Simulation summary

formula & system & functional & remark & result \\
\hline
2×1-reconstructed Si(100) with both atoms of each dimer terminated by one H apiece & reaction Si-H* + HfCl4 → Si-Cl* + HfHCl3 at a full inhibitor layer of butylphosphonic acid (bound by BuPO3H2 + H* → PC4H10O3* + H2; 5.1 per nm²), less one molecule per cell,, 1.18 nm² periodic slab model & r²SCAN+rVV10 & not checked against measurements & ΔE‡ relative to the separated reactants 0.70 eV; energy barrier with respect to the adsorbed state 1.77 eV; ETS(inhibited) − ETS(uninhibited), each at its best site -0.01 eV; energy of the adsorbed products relative to the separated reactants 0.35 eV; net reaction energy with reactants and products at infinite separation 1.27 eV \\
Sn substituting for Ni at the Σ3 (112)[1-10] symmetric tilt grain boundary in CsCl-type NiAl & one solute atom per 0.80 nm² & GGA-PBEsol & not checked against measurements & Rice-Wang strengthening energy per solute atom (positive = strengthening, negative = embrittling), solute in its most stable site on either fracture surface -3.54 eV \\
H loss from cyclo[CCH(O)CHCH2CHCH]* to the surface, giving cyclo[CCH(O)CHCHCHCH]* + H*, on Ir(211) & - & optB88-vdW//rev-vdW-DF2 & the same calculation in rev-vdW-DF2 missed its lab check & intrinsic activation energy of the surface step, from the adsorbed reactant 0.67 eV \\
gaseous GeH(NH2)3 & name: triaminogermane & CCSD(T)//ωB97X-D3(BJ) & not checked against measurements & IE_v 9.28 eV; adiabatic ionization potential 8.71 eV \\